TiNi2Cu [Pmmn], (100) surface, 4.2 Å film | DFT-PBEsol | vacuum work function 4.63 eV
Sr3Fe2O7 [I4/mmm], H substituting for O (site 1 of 3), 1 in 28 | r2SCAN+rVV10 (remark: doubtful: it includes the strain energy of another functional's geometry) | substitution energy E_sub 2.08 eV